Computed values

At the r2SCAN meta-GGA level, carbon-doped GaAs (F-43m) with a dopant concentration of 6.9×10²⁰ atoms/cm³ (3.12% of the arsenic replaced) (periodically doped with neutral impurities, r2SCAN cell parameters from before doping, excluding SOC) (remark: not checked against measurements) shows a ratio of free-hole concentration to dopant concentration of 1.
At the LAK on r²SCAN+rVV10 geometries level, 2H-WS2 (P63/mmc) with Nb on 4.17% of the W sites (7.7×10²⁰ cm⁻³) (bulk layered crystal, periodic array of neutral dopants, at the undoped r2SCAN+rVV10 lattice, no spin-orbit coupling) (remark: not checked against measurements) shows a ratio of free-hole concentration to dopant concentration of 1.
At the LAK on r²SCAN geometries level, Be-substituted GaN (P63mc, Ga-site dopant fraction 1.39%, dopant density 6.1×10²⁰ cm⁻³) (periodically doped with neutral impurities, r2SCAN cell parameters from before doping, excluding SOC) (remark: not checked against measurements) shows a ratio of free-hole concentration to dopant concentration of 1.
At the TASK on r²SCAN geometries level, Si₃Ge (P-4m2) doped with indium to 2.5×10²⁰ cm⁻³ (2.08% of the germanium sites) (long-range-ordered alloy, regularly spaced neutral dopants, constrained to the pristine r2SCAN cell, no SO coupling) (remark: not checked against measurements) shows a ratio of free-hole concentration to dopant concentration of 1.
At the LAK on r²SCAN geometries level, indium-doped SiGe (F-43m) with a dopant concentration of 2.2×10²⁰ atoms/cm³ (0.926% of the germanium replaced) (long-range-ordered alloy, regularly spaced neutral dopants, constrained to the pristine r2SCAN cell, no SO coupling) (remark: not checked against measurements) shows a ratio of free-hole concentration to dopant concentration of 1.
At the HSE06 on r²SCAN+rVV10 geometries level, V-doped 2H-MoS₂ (P63/mmc) with 4.17% of Mo sites substituted (7.7×10²⁰ cm⁻³) (layered bulk crystal, periodic neutral dopants, pristine r2SCAN+rVV10 cell, no SOC) (remark: not checked against measurements) shows a ratio of free-hole concentration to dopant concentration of 1 and a theoretical intrinsic band gap of the host material of 1.489 eV.
According to r²SCAN on r²SCAN+rVV10 geometries, Nb-doped 2H-WS₂ (P63/mmc) with 2% of W sites substituted (3.7×10²⁰ cm⁻³) (layered bulk crystal, periodic neutral dopants, pristine r2SCAN+rVV10 cell, no SOC) (remark: not checked against measurements) has a ratio of free-hole concentration to dopant concentration of 1.
According to HSE06 on r²SCAN geometries, carbon-doped GaAs (F-43m) with a dopant concentration of 8.1×10²⁰ atoms/cm³ (3.7% of the arsenic replaced) (periodically doped with neutral impurities, r2SCAN cell parameters from before doping, excluding SOC) (remark: not checked against measurements) has a ratio of free-hole concentration to dopant concentration of 1 and a theoretical intrinsic band gap of the host material of 1.318 eV.